{"compound": "tetragonal CHf3N5Nb3", "space_group": "P4mm", "method": "PBEsol", "density [g/cc]": 11.21, "nearest-neighbor distance averaged over all atoms [Å]": 2.196, "cell length a [Å]": 3.151, "lattice parameter c [Å]": 13.38, "mean Hf-site bond distance (CN = 6) [Å]": 2.227}
{"compound": "monoclinic Ge7Pb3Si4", "space_group": "Cm", "method": "PBEsol", "density [g/cc]": 5.863, "nearest-neighbor distance averaged over all atoms [Å]": 2.468, "cell length a [Å]": 18.09, "b-axis lattice constant [Å]": 4.110, "lattice parameter c [Å]": 10.21, "β (conventional cell) [°]": 112.1}
{"compound": "trigonal Cd2MgSeTe2", "space_group": "P3m1", "method": "PBE", "density [g/cc]": 4.883, "nearest-neighbor distance averaged over all atoms [Å]": 2.728, "cell length a [Å]": 4.547, "lattice parameter c [Å]": 11.08, "mean Mg-site bond distance (CN = 4) [Å]": 2.745}
{"compound": "cubic CaF2 (calcium difluoride)", "space_group": "Fm-3m", "system": "-2.4% biaxial strain in the (001) plane", "method": "PBEsol", "density [g/cc]": 3.374, "nearest-neighbor distance averaged over all atoms [Å]": 2.320, "min. Ca–1NN distance [Å]": 2.320, "longest Ca bond length in the first coordination shell [Å]": 2.320, "strain component in the direction normal to (001) [%]": 1.442, "experiment": "unstrained CaF2 (fluorite, Fm-3m): density 3.2 g/cm³"}
{"compound": "trigonal S2Se6Sn3Zr", "space_group": "P3m1", "method": "PBE+D3(BJ)", "density [g/cc]": 5.543, "nearest-neighbor distance averaged over all atoms [Å]": 2.673, "cell length a [Å]": 3.778, "lattice parameter c [Å]": 23.88, "mean Zr-site bond distance (CN = 6) [Å]": 2.641}
{"compound": "SiIn", "space_group": "Fm-3m", "method": "PBE", "density [g/cc]": 5.290, "nearest-neighbor distance averaged over all atoms [Å]": 2.820, "cell length a [Å]": 5.640, "mean In-site bond distance (CN = 6) [Å]": 2.820}
{"compound": "cubic zinc cadmium oxide (ZnCd3O4)", "space_group": "P-43m", "system": "+1.5% uniaxial strain along [001]", "method": "r2SCAN", "density [g/cc]": 6.366, "nearest-neighbor distance averaged over all atoms [Å]": 2.068, "min. Cd–1NN distance [Å]": 2.204, "longest Cd bond length in the first coordination shell [Å]": 2.205, "mean transverse normal strain [%]": -0.705}
{"compound": "trigonal niobium tungsten tantalum selenide (NbW2TaSe8)", "space_group": "P3m1", "method": "PBE+D3(BJ)", "density [g/cc]": 8.566, "nearest-neighbor distance averaged over all atoms [Å]": 2.565, "cell length a [Å]": 3.351, "lattice parameter c [Å]": 25.39, "mean Ta-site bond distance (CN = 6) [Å]": 2.581}
{"compound": "hexagonal GePt4Si", "space_group": "P-6m2", "method": "PBEsol", "density [g/cc]": 16.32, "nearest-neighbor distance averaged over all atoms [Å]": 2.529, "cell length a [Å]": 4.137, "lattice parameter c [Å]": 6.045, "first-shell ⟨d⟩ at the Pt site [Å]": 2.806}
{"compound": "1T-TiSSe", "space_group": "P3m1", "method": "rVV10", "density [g/cc]": 4.173, "nearest-neighbor distance averaged over all atoms [Å]": 2.485, "cell length a [Å]": 3.505, "lattice parameter c [Å]": 5.943, "mean Ti-site bond distance (CN = 6) [Å]": 2.514}
{"compound": "Al3GaO6", "space_group": "R-3", "system": "R-3 order with 29% unlike pairs", "method": "PBEsol", "density [g/cc]": 4.626, "nearest-neighbor distance averaged over all atoms [Å]": 1.869, "cell length a [Å]": 4.830, "lattice parameter c [Å]": 26.29}
{"compound": "hexagonal tantalum tungsten selenide (TaWSe4)", "space_group": "P-6m2", "method": "PBE+D3(BJ)", "density [g/cc]": 9.206, "nearest-neighbor distance averaged over all atoms [Å]": 2.563, "cell length a [Å]": 3.361, "lattice parameter c [Å]": 12.55, "mean W-site bond distance (CN = 6) [Å]": 2.547, "experiment": "W0.50Ta0.50Se2 (alloy, CdCl2 type, R-3m): density 8.999 g/cm³ (powder, X-ray density)"}
{"compound": "trigonal ruthenium cobalt vanadium silicide (RuCoVSi6)", "space_group": "P3m1", "method": "PBE", "density [g/cc]": 4.870, "nearest-neighbor distance averaged over all atoms [Å]": 2.372, "cell length a [Å]": 3.681, "lattice parameter c [Å]": 11.03, "mean V-site bond distance (CN = 8) [Å]": 2.572}
{"compound": "cubic BaZrO3", "space_group": "Pm-3m", "system": "started as R3m", "method": "PBE", "density [g/cc]": 6.042, "nearest-neighbor distance averaged over all atoms [Å]": 2.293, "cell length a [Å]": 4.236, "shortest interatomic distance involving Zr [Å]": 2.118, "experiment": "density 6.24 g/cm³ (cubic perovskite), a = 4.19 Å"}
{"compound": "tetragonal AuO2 (gold dioxide)", "space_group": "P4_2/mnm", "method": "PBE+D3(BJ)", "density [g/cc]": 10.50, "nearest-neighbor distance averaged over all atoms [Å]": 2.029, "cell length a [Å]": 4.609, "lattice parameter c [Å]": 3.411, "shortest interatomic distance involving Au [Å]": 2.029}
{"compound": "monoclinic Se3TeW2", "space_group": "C2/m", "method": "rVV10", "density [g/cc]": 8.888, "nearest-neighbor distance averaged over all atoms [Å]": 2.605, "cell length a [Å]": 27.72, "b-axis lattice constant [Å]": 3.412, "lattice parameter c [Å]": 5.899, "β (conventional cell) [°]": 101.3}
{"compound": "rhombohedral AlAs (aluminium arsenide)", "space_group": "R-3m", "method": "r2SCAN", "density [g/cc]": 4.650, "nearest-neighbor distance averaged over all atoms [Å]": 2.630, "cell length a [Å]": 3.719, "lattice parameter c [Å]": 9.117, "mean As-site bond distance (CN = 12) [Å]": 3.174, "experiment": "AlAs (zincblende, F-43m): density 3.76 g/cm³ (calculated from lattice parameter)"}
{"compound": "rock-salt zinc telluride", "space_group": "Fm-3m", "method": "r2SCAN", "density [g/cc]": 6.806, "nearest-neighbor distance averaged over all atoms [Å]": 2.866, "cell length a [Å]": 5.732, "mean Zn-site bond distance (CN = 6) [Å]": 2.866, "experiment": "ZnTe (zincblende, F-43m): density 5.7 g/cm³"}
{"compound": "cubic ZnO (zinc monoxide)", "space_group": "F-43m", "system": "-1.5% biaxial strain in the (110) plane", "method": "PBEsol", "density [g/cc]": 5.790, "nearest-neighbor distance averaged over all atoms [Å]": 1.965, "min. O–1NN distance [Å]": 1.965, "longest O bond length in the first coordination shell [Å]": 1.965, "strain component in the direction normal to (110) [%]": 1.578, "experiment": "unstrained ZnO (phase not stated): density 5606 kg/m³, or 5.606 g/cm³ (hexagonal)"}
{"compound": "TiNbRh4", "space_group": "F-43m", "method": "PBEsol", "density [g/cc]": 10.13, "nearest-neighbor distance averaged over all atoms [Å]": 2.661, "cell length a [Å]": 7.127, "mean Rh-site bond distance (CN = 6) [Å]": 2.520}
{"compound": "trigonal S3TeZr2", "space_group": "P3m1", "method": "PBE+D3(BJ)", "density [g/cc]": 4.817, "nearest-neighbor distance averaged over all atoms [Å]": 2.626, "cell length a [Å]": 3.594, "lattice parameter c [Å]": 12.52, "mean Zr-site bond distance (CN = 6) [Å]": 2.661}
{"compound": "rhombohedral Pt-Ag-Ru compound PtAgRu3", "space_group": "R3m", "method": "PBE", "density [g/cc]": 13.51, "nearest-neighbor distance averaged over all atoms [Å]": 2.663, "cell length a [Å]": 2.742, "lattice parameter c [Å]": 34.33, "mean Ru-site bond distance (CN = 12) [Å]": 2.745}
{"compound": "tetragonal Mn-Fe-Pt compound MnFePt2", "space_group": "P4/mmm", "method": "PBE", "remark": "not the ground state", "density [g/cc]": 14.35, "nearest-neighbor distance averaged over all atoms [Å]": 2.695, "cell length a [Å]": 2.804, "lattice parameter c [Å]": 7.374, "mean Pt-site bond distance (CN = 12) [Å]": 2.740}
{"compound": "orthorhombic Ag2GeSiSr2", "space_group": "Pmm2", "method": "PBEsol", "density [g/cc]": 5.796, "nearest-neighbor distance averaged over all atoms [Å]": 2.834, "cell length a [Å]": 3.879, "b-axis lattice constant [Å]": 4.577, "lattice parameter c [Å]": 7.935, "mean Ag-site bond distance (CN = 3) [Å]": 2.644}